Simulation summary

Task: estimate the r²SCAN result for Ge₂MoTi₃ [P3̄m1].
Answer: mass density 6.922 g/cm³, average nearest-neighbor distance 2.619 Å, length of lattice vector a 4.479 Å, unit cell dimension c 5.313 Å and average distance from the Ge site to its 14 nearest neighbors 2.946 Å

Q: What does HSE give for Br₂GeI₂Rb₂ [I4/mmm]?
A: The theoretical bandgap energy is 1.75 eV.

Q: What does DFT-LDA give for Na₂Nb₂SSe₃ [P3m1]?
A: The E_f is -1.21 eV atom⁻¹.

Q: What does GGA-PBEsol give for Mg₂Te₅Zn₃ [Imm2]?
A: The electron effective mass m* is 0.12 m0.

Q: What does GGA-PBEsol give for CuNb₃ [P4/nmm]?
A: The density of states N(E) averaged over approximately E_F ± 0.2 eV is 0.880 states/eV per atom.

Task: estimate the HSE result for Al₅As₇Ga₃P [R3m].
Answer: volume 22.5 Å³ per atom

Q: What does rVV10 give for CTe2 [Pbcn] (at 2 GPa)?
A: The volume is 28.5 Å³ per atom.

Q: What does SevenNet-0 (machine-learned potential) give for B₂O₆PtSr [R3̄] (biaxially strained by -1.2% in the (0001) plane)?
A: The total energy per atom referenced to zero strain is 2.164 meV atom⁻¹ and the average of the two in-plane principal stresses (tension taken as positive) is -2.433 GPa.

Task: estimate the SCAN+rVV10 result for Ga₆PSb₅ [Pmmm].
Answer: density of states N(E) averaged over approximately E_F ± 0.4 eV 0.457 states/eV per atom

Task: estimate the r²SCAN+D3(BJ) result for HfTe₆Ti₂ [P3̄1m].
Answer: volume 28.2 Å³ per atom

Q: What does r²SCAN give for a two-dimensional (2D) nanosheet of S₃Sb₄Se₃ (strained +1% along both in-plane axes)?
A: The average nearest-neighbor distance is 2.543 Å, the geometric thickness (center to center of the outermost atoms) is 6.962 Å, the shortest Se nearest-neighbour distance is 2.640 Å and the distance from Se to its farthest first-shell neighbor is 2.882 Å.

Q: What does MS-B86bl give for La₂MnNi₃Si₄ [P4̄m2]?
A: The net spin moment is 0.29 μ_B/atom.

Q: What does HSE give for As₄Ga₄HgSe [R3m] (uniaxial [11̄00] strain of +3.6%)?
A: The theoretical bandgap energy is 0.76 eV.

Q: What does r²SCAN give for CNVZr [P4mm]?
A: The E_f is -1.09 eV atom⁻¹.

Q: What does PET-OMat-S (machine-learned potential) give for Cd₅Cu₄Mn [P4/mmm]?
A: The elastic modulus C44 is 58.32 GPa, the polycrystalline Poisson's ratio ν (Hill average) is 0.365, the polycrystalline longitudinal elastic wave velocity v_l is 3.596 km s⁻¹, the S-wave velocity of the polycrystalline material is 1.656 km s⁻¹ and the elastic-constant Debye temperature T_D is 217.7 K.

Task: estimate the PET-OMat-S (machine-learned potential) result for RbRh3O6 [C2/m].
Answer: volume 16.5 Å³ per atom

Task: estimate the MACE-MPA-0+D3(BJ) (machine-learned potential) result for As₂OS₂ [C2/m].
Answer: E_f -0.53 eV atom⁻¹

Q: What does r²SCAN give for InCr4NiSe8 [F-43m]?
A: The volume is 21.3 Å³ per atom.

Q: What does mBEEF give for Y2CoNi4Si3 [P-4m2] (remark: doubtful)?
A: The net spin moment is 0.22 μ_B/atom.

Q: What does PET-OMAD-S+D3(BJ) (machine-learned potential) give for GaInNa₂Se₄ [I4̄] (remark: doubtful: it relaxed to a cell whose proportions differ from the given one's by over 8%)?
A: The E_f is -0.76 eV atom⁻¹.

Task: estimate the r²SCAN result for Be₂Hg₂MgTe₅ [R3m].
Answer: E_f -0.38 eV atom⁻¹

Q: What does BLYP+D3 give for ClF₆K [R3̄m] (+1.6% biaxial strain in (112̄0), no Poisson relaxation) (remark: doubtful)?
A: The electron effective mass m* is 1.58 m0.

Q: What does PET-MAD-S 1.6 (machine-learned potential) give for C₄HfTaV₂ [C2/m]?
A: The E_f is -0.74 eV atom⁻¹.

Task: estimate the HISS+SOC result for C₈H₅ClN₂O₆ [P1̄].
Answer: theoretical E_g (direct) 4.217 eV

Task: estimate the SevenNet-0 (machine-learned potential) result for Cs₂F₅NaNbO [I4mm].
Answer: volume 18.2 Å³ per atom

Task: estimate the GGA-PBEsol result for BiIn₄ [P3̄m1].
Answer: length of lattice vector a 3.418 Å, unit cell dimension c 13.19 Å, mass density 8.312 g/cm³ and average nearest-neighbor distance 3.268 Å

Task: estimate the r²SCAN result for FeLuO₆Sr₂ [Fm3̄m] (biaxially strained by -1% in the (001) plane) (remark: not the ground state).
Answer: volume 12.5 Å³ per atom

Task: estimate the HISS+SOC result for Pt₅SbSc [P4/mmm].
Answer: theoretical bandgap energy 0.00 eV

Task: estimate the MACE-MPA-0 (machine-learned potential) result for SeTl₂ [P3̄m1] (constrained to the In₂Se lattice).
Answer: Hill-averaged shear modulus G_H 11.67 GPa, isotropic Young's modulus in the Voigt–Reuss–Hill (VRH) scheme 31.70 GPa, elastic modulus C11 52.57 GPa, elastic modulus C12 20.96 GPa, elastic modulus C13 35.72 GPa and elastic modulus C33 51.72 GPa

Q: What does vdW-DF-cx give for S₃Se₃Sn₄Zn₂ [C2/m] (remark: doubtful: it includes the strain energy of another functional's geometry)?
A: The E_f is -0.54 eV atom⁻¹.

Task: estimate the HSE03 result for Ga [Pa-3] (remark: doubtful).
Answer: density of states N(E) averaged over approximately E_F ± 0.2 eV 0.372 states/eV per atom

Q: What does DFT-LDA give for AgAsNa₂S₄ [I4̄]?
A: The electron effective mass m* is 4.31 m0.